trigonal ordered NbS1.25Se0.75 (space group No. 156), +3% isotropic strain within the (0001) plane | GFN1-xTB (tight binding) | electronic density of states near the Fermi level (within about 0.4 eV) 1.052 states/eV per atom | ΔE vs. the undeformed cell 10.51 meV per atom | average in-plane normal stress (+ tensile, − compressive) 2.955 GPa
monoclinic Co6HfZr2Si6 (space group No. 12), +0.8% isotropic strain within the (001) plane | AM05 | electronic density of states near the Fermi level (within about 0.4 eV) 0.607 states/eV per atom
monoclinic IrPt4Al7 (space group No. 10) | PBEsol | electronic density of states near the Fermi level (within about 0.4 eV) 0.321 states/eV per atom
TiNbO4 (space group I41md) | PBE (remark: doubtful) | electronic density of states near the Fermi level (within about 0.4 eV) 0.504 states/eV per atom | spin polarization ratio near the Fermi energy 32.49 %
rhombohedral Al8C3N4 (space group No. 166), 2.5 GPa | PBEsol | electronic density of states near the Fermi level (within about 0.4 eV) 0.093 states/eV per atom
monoclinic Ti3Mo5CN7 (space group No. 8) | RPBE | electronic density of states near the Fermi level (within about 0.4 eV) 0.406 states/eV per atom
orthorhombic MnCo2NiAl4 (space group No. 47), Pmmm atomic arrangement | PBEsol | electronic density of states near the Fermi level (within about 0.4 eV) 0.526 states/eV per atom | spin polarization ratio near the Fermi energy -24.32 % | highest spin magnetic moment among all atomic sites 1.244 μB
rhombohedral CaCo4O8 (space group No. 166), uniaxial [0001] strain of +1% | PBE (remark: doubtful) | electronic density of states near the Fermi level (within about 0.4 eV) 0.559 states/eV per atom
trigonal AlB2As3 (space group No. 164) | PBE+D3(BJ) | electronic density of states near the Fermi level (within about 0.4 eV) 0.347 states/eV per atom
trigonal SnMo3SeTe7 (space group No. 156) | PBEsol | electronic density of states near the Fermi level (within about 0.4 eV) 0.262 states/eV per atom
orthorhombic ordered Nb0.5Ta0.5O2 (space group No. 31) | r2SCAN+rVV10 | electronic density of states near the Fermi level (within about 0.4 eV) 0.414 states/eV per atom
hexagonal V3AlC2 (space group No. 194), fixed Mo3AlC2 cell | BLYP | electronic density of states near the Fermi level (within about 0.4 eV) 0.712 states/eV per atom